- heavily doped Si (Fd-3m) with In substituting for 1.85% of the host atoms (9.2×10²⁰ cm⁻³), periodically doped with neutral impurities, r2SCAN cell parameters from before doping, excluding SOC: HSE06 on r2SCAN geometries (remark: not checked against measurements; its carriers are neither clearly free nor bound) shift of the conduction band edge on doping (aligned at the host's cores) 0.056 eV, spectral weight kept by the conduction band edge 97 %, share of the conduction band edge on In 2.1 %
- Zr-doped monoclinic HfO₂ (space group P21/c), 25% of cation sites, with the dopants filling adjacent cation planes one after another normal to the b axis of the polar phase, fully relaxed Hf₂₄Zr₈O₆₄ supercell: DFT-LDA shortest edge of the pseudocubic cell 5.057 Å, middle edge of the pseudocubic cell 5.152 Å, longest edge of the pseudocubic cell 5.220 Å
- surface reaction MoO₂F₂(ads) + H(ads) → MoO₂F(ads) + HF(ads) on Mo(110) bearing 10.7 preadsorbed H per nm², surface cell area 1.12 nm²: r2SCAN+rVV10//rev-vdW-DF2 (remark: the same calculation in rev-vdW-DF2 missed its lab check on clean surfaces' barriers; the barrier may be too high, as the path starts above the reactants' lowest state; only an estimate, as no saddle converged) activation barrier from the separately adsorbed reactants 2.00 eV
- one adsorbed Mo atom on an Cu(100) substrate: r2SCAN+rVV10 (remark: this method missed its lab check on metal adatoms) adsorption energy from the free atom (negative if bound) -2.670 eV
- oxygen-deficient antipolar Pbca Hf₀.₅Zr₀.₅O₂ with cation fractions of 12.5% Al and 6.25% Ge compensated by vacancies at 3.12% of the oxygen positions, stress-free, Hf₁₃Zr₁₃Al₄Ge₂O₆₂ SQS supercell, one configuration: DFT-LDA (remark: not checked against measurements; the polar phase is strongly distorted) energy relative to the polar Pca21 phase -11.1 meV per formula unit
- breakup of surface-bound SiClOC(CH₃)(CHC(CH₃)(O)) into surface-bound acac and SiCl fragments on the PtSi(011) slab terminated by silicon (bulk cell edges b < a < c), acac: acetylacetonate: rev-vdW-DF2 (remark: this method missed its lab check; the barrier may be too low, as DFT didn't follow the whole path) activation barrier from the adsorbed reactant 1.69 eV
- MgO [Fm-3m], vacancy of Mg, charge +2, spin 2, about D4h symmetry, nucleus: Mg with 6 O at 2.00 to 2.25 Å, 2.25 Å from the atom with the most spin, mean of 4 alike: HSE (remark: HSE06, which gave the structure, may spread the hole too far) quadrupole coupling eQVzz/h of ²⁵Mg 5.57 MHz, field-gradient asymmetry η 0.17, net spin on the atom (in its Voronoi cell) 0.006 electrons, net s spin on the atom (in its PAW sphere) -0.002 electrons, net p spin on the atom (in its PAW sphere) 0.001 electrons, net d spin on the atom (in its PAW sphere) 0.002 electrons
- HfO₂ (polar orthorhombic Pca2₁) doped with Pb on 6.25% of the cation sublattice and charge-balanced by vacancies on 3.12% of O sites, stress-free, Hf₃₀Pb₂O₆₂ SQS supercell, one configuration: GGA-PBEsol (remark: not checked against measurements) Hill bulk modulus 188 GPa, Hill shear modulus 99 GPa
- gaseous [MoCl4]2: PBE0-D3(BJ) (remark: a ground state's spin is unsure) dipole moment 0.02 D, HOMO energy -7.55 eV, theoretical HOMO-LUMO gap 3.42 eV, zero-point energy 30.3 kJ/mol, standard entropy at 298 K 575 J/(mol K), harmonic wavenumber of the strongest infrared band 446 cm-1
- monolayer MoS2, with one top S in 16 missing, etch step CCl4(g) → CCl3 (near the surface, with no covalent bond to it) + Cl (on 3 Mo) (CCl4 breaking its C-Cl bond), 1.40 nm² cell: RPBE//r2SCAN+rVV10 (remark: not checked against measurements; the path was followed in a higher electronic state) reaction energy (from the separated reactants to the product) 0.59 eV
- gas-phase reaction Sn(NEtMe)4 → SnH(NEtMe)3 + MeN=CHMe: transition-state theory on PBE0-D3(BJ) (remark: not checked against measurements) log10 of the high-pressure rate constant in s⁻¹ (200 °C) -10.4, log10 of the high-pressure rate constant in s⁻¹ (300 °C) -6.3, log10 of the high-pressure rate constant in s⁻¹ (400 °C) -3.4
- RhSi (rhodium silicide) [Pnma], Ti_Si defect: RPBE (remark: not checked against measurements) formation energy relative to that of Ti's most stable site (extreme Rh-rich limit, where a native defect costs no energy) 0.00 eV, formation energy relative to that of Ti's most stable site (extreme Si-rich limit, where a native defect costs no energy) 2.58 eV, formation energy relative to that of Ti's most stable site (chemical potentials midway between their two extremes) 0.00 eV
- bare amorphous InGaZnO4, surface Zn atom (bonded to 3 O, and to Cl of the adsorbate; 1.6 Å below the adsorbate-free surface's top heavy atom) beside intact adsorbed TiCl4, coverage 0.86 per nm²: PBEsol ΔSCF on r2SCAN+rVV10 geometries (remark: its lab check passed, but had no case like this; one small patch, and a learned potential made the glass; its calibration, in a metal, may not carry over) core-level Zn 2p3/2 binding energy (from the vacuum level of the adsorbate-free surface, calibrated to one measured line) 1027.48 eV
- the gas-phase oxidative addition RhCp + CH4 → RhH(CH3)Cp: ωB97X-D3(BJ) Hirshfeld charge on the Rh in the product 0.32 e
- clean Ru(0001), reaction [C2H5O]* + MoCl5 → Cl* + [C2H5O]MoCl4 at a full inhibitor layer of ethanol (bound by EtOH → C2H5O* + ½ H2; 5.7 per nm²), 1.57 nm² surface unit cell, gas-phase pressure of 10 Pa: transition-state theory on r2SCAN+rVV10 (remark: not checked against measurements; a lower path may exist; from a constrained structure, not a true saddle; the adsorbed precursor is ionized, so this holds only at about one per cell; the products lie above the transition state; the top may be a constrained point on the way into the layer; with estimated vibrations) Arrhenius activation energy of the reaction from the adsorbed state (400 °C) 0.84 eV, log10 of the prefactor of the reaction from the adsorbed state in s⁻¹ (400 °C) 12.2, log10 of the rate constant of the reaction from the adsorbed state in s⁻¹ (400 °C) 5.9
- NH₂/NH-terminated amorphous Si₃N₄ (4.3 NH₂/nm², 4.3 NH/nm²), Mo(CO)6 adsorbed on a full inhibitor layer of benzenethiol (bound by PhSH + NH2* → C6H5S* + NH3; 3.4 per nm²), 1.16 nm² supercell: transition-state theory on HSE06-D3(BJ)//r2SCAN+rVV10 (remark: not checked against measurements; one patch of a glass that a learned potential made; the slab has a lower form; with estimated vibrations) Arrhenius activation energy of molecular desorption (250 °C) 0.39 eV, log10 of the rate constant of molecular desorption in s⁻¹ (150 °C) 11.7, log10 of the rate constant of molecular desorption in s⁻¹ (250 °C) 12.7
- Si(100)-(2×1):F with one F per dimer atom, etch step (*O)2(*SiF)SiF + HF(g) → (*O)(*SiF)SiF2 + *OH (HF breaking the Si-O back bond; O inserted in two of its back bonds), 1.18 nm² surface cell: HSE06-D3(BJ)//r2SCAN+rVV10 (remark: not checked against measurements) adsorption energy before reaction (negative if bound) -0.26 eV, reaction energy (from the separated reactants to the product) -0.41 eV
- dissociation of Al(N(CH₃)₂)3Cl* into Al(N(CH₃)₂)3* and Cl* on Al/Sc-terminated Al₃Sc(111): r2SCAN+rVV10//rev-vdW-DF2 (remark: this method puts whole depositions too far uphill) reaction energy (each species adsorbed separately) 0.02 eV
- reaction cyclo[C(CH2CH3)CH2CH2CHCH]* → EtCpH* + H* on Si-terminated NiSi2(111), EtCpH: 1-ethylcyclopentadiene: r2SCAN+rVV10//rev-vdW-DF2 (remark: not checked against measurements) reaction energy (each species adsorbed separately) 0.18 eV
- gas-phase reaction e + GeH₂(C₂H₄) → GeH₂⁺ + C₂H₄ + 2e (dissociative ionization, cation as a weakly bound fragment complex): CCSD(T)//ωB97X-D3(BJ) (remark: not checked against measurements) thermochemical threshold energy at 0 K 9.59 eV
- the gas-phase dissociative electron attachment e⁻ + RuCpCl → RuCp⁻ + Cl: PBE0-D3(BJ)//ωB97X-D3(BJ) (remark: not checked against measurements; a ground state's spin is unsure) thermochemical threshold energy at 0 K 4.33 eV
- monoclinic (P21/c) Hf0.5Zr0.5O2, clamped to the polar phase's (101) plane at +2% biaxial strain, in its own lowest orientation, one quasi-random Hf16Zr16O64 cell: r2SCAN+rVV10 mean Born effective charge of Hf 5.21 e, mean Born effective charge of Zr 5.29 e, mean Born effective charge of O -2.62 e
- Mo(CO)₆/m-HfO₂(1̄11) (clean surface), coverage 0.76 × 10¹⁴ cm⁻², molecular state: RPA@PBEsol//r2SCAN+rVV10 (remark: not checked against measurements) adsorption energy (negative if bound) -1.03 eV
- the gas-phase ion-pair formation e⁻ + SiMe3(NMe2) → SiMe2(NMe2)⁺ + CH3⁻ + e⁻: B2GP-PLYP-D3(BJ)//ωB97X-D3(BJ) (remark: not checked against measurements) thermochemical threshold energy at 0 K 9.18 eV